First-principles data

diamond cubic Si, interstitial Cu (Cu_i), in the q = +1 charge state
functional: HSE06
diagonal element of the isotropic on-site force-constant matrix of Cu: 2.8 eV/Å²

CoCl2 (10-14), reaction Co* + 2 Cl* + 2 PEt3(g) → Co vacancy + CoCl2(PEt3)2(g) at a top Co atom (originally bonded to 5 Cl), 1.49 nm² surface cell
functional: HSE06-D3(BJ)//r2SCAN+rVV10
remark: not checked against measurements; another spin state is close in energy
ΔE_rxn per atom removed (overall reaction): -0.03 eV

InGaZnO4 (amorphous), O atom (bonded to 1 In, 1 Ga and 2 Zn at 1.85 to 2.23 Å), defect-free quenched configuration #4
functional: r²SCAN
remark: such values missed their lab check; a learned potential made the glass
¹⁷O quadrupole coupling constant (C_Q): 2.26 MHz
EFG asymmetry parameter η: 0.77

Al-for-S substitution in a freestanding 1T-phase SnS2 monolayer
functional: HSE06
remark: the same atoms are lower as another defect; such values missed their lab check
acceptor ionization energy (0/-): 2.31 eV
charge-state transition level (0/-) under the CBM: 0.21 eV
charge-state transition energy E(0/-1) on the absolute vacuum scale: -5.13 eV
charge-state transition level (-/2-) referenced to the VBM: 3.00 eV
charge-state transition level (-/2-) under the CBM: -0.47 eV
charge-state transition energy E(-1/-2) on the absolute vacuum scale: -4.44 eV

the Sc-rich antiphase boundary on (1 0 0) with displacement vector 1/2[1 -1 1] in CsCl-type ScAl
functional: RPBE
remark: not checked against measurements
γ_APB at μ_Al = μ_Al(elemental): 1.164 J/m2

gaseous GeH2(NHMe2), name: (dimethylamine)dihydridogermanium
functional: ωB97M-V//ωB97X-D3(BJ)
Ge 4p weight in the excess-electron MO of the fragmented anion: 99 %
r.m.s. radius of the captured electron's orbital in the anion after dissociation: 2.0 Å

hydroxylated monoclinic HfO2(001), with 7.6 bridging OH per nm², band of the bend of OH bonded to two Hf (the 2nd highest in wavenumber of 3 such; one mode per cell) at the reacting site before the step O-H* + SiMe3(NMe2) → O-SiMe3* + HNMe2, 1.1 nm² cell
functional: rev-vdW-DF2
remark: not checked against measurements
infrared intensity I⊥ (per cell, field perpendicular to the surface plane): 13 km/mol

cubic zinc-blende ZnO with 41.7% of the cations substituted by Be, zero stress, one Zn28Be20O48 special quasirandom structure (SQS)
functional: HSE06 on r2SCAN+rVV10 geometries
remark: not checked against measurements
ΔE relative to wurtzite: -5.1 meV per formula unit

Zr (#194), interstitial Ag diffusion
functional: PBEsol on r2SCAN geometries
remark: the same calculation in r2SCAN missed its lab check
maximum saddle-point energy along the path, referenced to the guest atom on a substitutional site: 2.50 eV

beta-Si3N4, interstitial Rh (Rh_i), charge -1, atom: Si with 4 N at 1.76 to 1.81 Å and 1 Rh at 2.46 Å, 2.5 Å from the defect
functional: r²SCAN
net Bader charge on Si in the ground state: 2.95 e
defect-induced change in the Bader charge on silicon: -0.13 e

bare (110) face of GaAs, O atom (bonded to 3 Ga of the surface) of reacted O3 (split into O2 (on As and Ga) and O (on Ga)), adsorbed at an areal density of 0.74/nm²
functional: HSE06 ΔSCF on r2SCAN+rVV10 geometries
remark: not checked against measurements; other products may be lower
O 1s core-level shift (CLS) from O bonded to O in the free O3 molecule: -6.35 eV

TiO2 in its rutile form, (110) film strained 50% of the way to the lattice of RuO2, space group Cmm2, the ideal rutile cell's axes a ≤ b
functional: LDA
remark: not checked against measurements; functionals disagree on how polar it is; the cell is polar, so this may be a frozen ferroelectric's response; undoped rutile TiO2 comes out much too soft
P_ion (formal charges): 7.0 μC cm⁻²